Calculated properties

Rh(EtCp)(chd) adsorbed on Rh(111) precovered with 10.2 H per nm², 1.57 nm² cell, chd: 1,3-cyclohexadiene; rev-vdW-DF2; Bader charge on the adsorbate (net): 0.22 e; adsorbate-induced work function change: -1.39 eV; harmonic ν_max of the adsorbate: 3134 cm-1
BF3 adsorbed on bare monoclinic HfO2(-111), coverage 0.76 per nm², intact; r2SCAN+rVV10; Bader charge on the adsorbate (net, positive for electron loss): -0.02 e; adsorbate-induced shift of the vacuum level: 0.53 eV
atomic N adsorbed on fluorinated bixbyite In2O3(111), with 3.4 bridging F per nm², 0.56/nm² coverage; r2SCAN+rVV10 (remark: the gap nearly closes, so it's sensitive to the cell and method; a bond of the surface opens); Bader charge on the adsorbate (net, positive for electron loss): -0.18 e; adsorbate-induced shift of the vacuum level: -0.25 eV; absolute net spin population of the adsorbate from Hirshfeld analysis: 0.95 Bohr magnetons
BCl3 adsorbate on non-crystalline InGaZnO4 with an areal density of 6.9 OH groups per nm², molecular adsorbate, areal density 0.86 nm⁻²; r2SCAN+rVV10 (remark: one small patch, and a learned potential made the glass; the surface is metastable, as it has a lower form; a bond of the surface opens); Bader charge on the adsorbate (net, positive for electron loss): 0.04 e; adsorbate-induced shift of the vacuum level: 0.42 eV
Si-terminated C49-TiSi2(021) slab (cell edges a < c < b) with adsorbed Ti(CH3)Cl2; rev-vdW-DF2 (remark: the surface itself rearranges); Bader charge on the adsorbate (net): -0.54 e; ΔΦ_ads at an area of 1.36 nm² per adsorbate: 0.06 eV; harmonic ν_max of the adsorbate: 3014 cm-1
atomic sulfur on the bare Cu(111) surface, 1.14/nm² coverage; r2SCAN+rVV10; Bader charge on the adsorbate (net, positive for electron loss): -0.63 e; work function shift upon adsorption: 0.20 eV; absolute net spin population of the adsorbate from Hirshfeld analysis: 0.00 Bohr magnetons
Zr(NEtMe)4 adsorbed on α-cristobalite SiO2(101) with 4.9 single silanols per nm², molecular adsorbate, areal density 0.61 nm⁻²; r2SCAN+rVV10 (remark: at best metastable, as a reacted form is lower in r2SCAN+rVV10); Bader charge on the adsorbate (net, positive for electron loss): 0.14 e; adsorbate-induced shift of the vacuum level: -0.57 eV
CH3CHOH* on Ru(0001) at an EtCp precoverage of 1.9 nm⁻², A = 1.59 nm²; rev-vdW-DF2; Bader charge on the adsorbate (net): -0.32 e; adsorbate-induced work function change: -0.10 eV; harmonic ν_max of the adsorbate: 3418 cm-1
adsorbed CNH on Al/Rh-terminated RhAl(110); rev-vdW-DF2; Bader charge on the adsorbate (net): -0.11 e; ΔΦ_ads at an area of 1.01 nm² per adsorbate: -0.77 eV; harmonic ν_max of the adsorbate: 3644 cm-1
distorted cubic TaN(100), bare, with adsorbed C2H4, molecular adsorbate, areal density 0.65 nm⁻²; r2SCAN+rVV10 (remark: the thin slab distorts; the surface is metastable, as it has a lower form); Bader charge on the adsorbate (net, positive for electron loss): -0.89 e; work function shift upon adsorption: 0.24 eV
AlCl3 on hydroxylated β-phase Ga2O3(010), 5.8 terminal and 5.8 bridging OH per nm², molecular adsorbate, areal density 0.73 nm⁻²; r2SCAN+rVV10 (remark: at best metastable, as a reacted form is lower in r2SCAN+rVV10); Bader charge on the adsorbate (net, positive for electron loss): 0.20 e; adsorbate-induced shift of the vacuum level: 1.03 eV
N adatom on Al/Ni-terminated NiAl(110); rev-vdW-DF2; Bader charge on the adsorbate (net): -1.93 e; ΔΦ_ads at an area of 0.94 nm² per adsorbate: -0.09 eV; harmonic ν_max of the adsorbate: 602 cm-1
SiH2(NHtBu)2 adsorbed on bare AlN(10-10), molecular adsorbate, areal density 0.59 nm⁻²; r2SCAN+rVV10 (remark: partly dissociated, with a bond stretched by over 18%); Bader charge on the adsorbate (net, positive for electron loss): -0.15 e; adsorbate-induced shift of the vacuum level: -0.66 eV
SiH3Cl/Si(111):H, with each top-layer Si bonded to a single H, molecular adsorbate, areal density 0.87 nm⁻²; r2SCAN+rVV10; Bader charge on the adsorbate (net, positive for electron loss): 0.00 e; adsorbate-induced shift of the vacuum level: -0.08 eV
SiClOCH3 adsorbed on the Si-terminated TaSi2(10-12) surface; rev-vdW-DF2; Bader charge on the adsorbate (net): -0.69 e; ΔΦ_ads at an area of 1.53 nm² per adsorbate: -0.25 eV; harmonic ν_max of the adsorbate: 3060 cm-1
ZnEt2 adsorbed on bare GaN(10-10), coverage 0.55 per nm², intact; r2SCAN+rVV10 (remark: at best metastable, as a reacted form is lower in r2SCAN+rVV10); Bader charge on the adsorbate (net, positive for electron loss): 0.05 e; adsorbate-induced shift of the vacuum level: -0.17 eV
CCHCHCHC* on O-precovered Mo(110), 10.7 O nm⁻², A = 1.12 nm²; rev-vdW-DF2 (remark: the layer rearranges into a higher form than its reference, and a lower one may exist; the layer has a lower arrangement that the search missed); Bader charge on the adsorbate (net): -1.77 e; adsorbate-induced work function change: -0.48 eV; harmonic ν_max of the adsorbate: 3087 cm-1
CHNC/Ni(111); rev-vdW-DF2; Bader charge on the adsorbate (net): -0.73 e; ΔΦ_ads at an area of 0.85 nm² per adsorbate: -0.06 eV; harmonic ν_max of the adsorbate: 2935 cm-1
hexafluoroacetylacetone (enol) adsorbed on bare RuO2(110), coverage 0.85 per nm², intact; r2SCAN+rVV10 (remark: the slab's magnetism is unchecked; the slab's magnetism is probably much exaggerated; at best metastable, as a reacted form is lower in r2SCAN+rVV10); Bader charge on the adsorbate (net, positive for electron loss): 0.00 e; work function shift upon adsorption: 0.20 eV; absolute net spin population of the adsorbate from Hirshfeld analysis: 0.13 Bohr magnetons
atomic F adsorbed on hydroxylated wurtzite ZnO(10-10), with 3.0 terminal OH, 3.0 bridging OH and 3.0 H2O per nm², coverage 0.75 per nm²; r2SCAN+rVV10 (remark: a self-trapped state could be lower; the gap nearly closes, so it's sensitive to the cell and method); Bader charge on the adsorbate (net, positive for electron loss): -0.77 e; adsorbate-induced shift of the vacuum level: 0.53 eV; absolute net spin population of the adsorbate from Hirshfeld analysis: 0.03 Bohr magnetons
cyclic CCCHCHCHCH adsorbed on the Ir(211) surface; rev-vdW-DF2; Bader charge on the adsorbate (net): -0.34 e; ΔΦ_ads at an area of 1.09 nm² per adsorbate: -0.79 eV; harmonic ν_max of the adsorbate: 3101 cm-1
BuNH2 adsorbed on amorphous Si3N4 with 4.3 NH2 and 4.3 NH per nm², molecular adsorbate, areal density 0.86 nm⁻²; r2SCAN+rVV10 (remark: one small patch, and a learned potential made the glass; the surface is metastable, as it has a lower form; a bond of the surface opens); Bader charge on the adsorbate (net, positive for electron loss): 0.00 e; adsorbate-induced shift of the vacuum level: -0.45 eV
Ti(CH3)(NH2)Cp2 adsorbed on N/Ti-terminated TiN(100); rev-vdW-DF2; Bader charge on the adsorbate (net): -0.25 e; ΔΦ_ads at an area of 1.34 nm² per adsorbate: -0.43 eV; harmonic ν_max of the adsorbate: 3424 cm-1
SiF on Ni-terminated δ-Ni2Si(100), indexed with b < a < c; rev-vdW-DF2; Bader charge on the adsorbate (net): 0.14 e; ΔΦ_ads at an area of 1.05 nm² per adsorbate: 0.41 eV; harmonic ν_max of the adsorbate: 832 cm-1